Simulation summary

Formula	Space group	Case	Theory	Remark	Density of states within about 0.2 eV of the Fermi level [states/eV per atom]
Ni₆AuZn₅	P2/m	(001)-oriented surface, 12.5 Å slab	PBEsol	doubtful: the cells may differ in a second way, such as a distortion that only some of them made, so their differences needn't come from the stated change	0.473
Sc₄RhNi₂	R3̄m	(0001)-oriented surface, 14.4 Å slab	PBEsol	-	0.616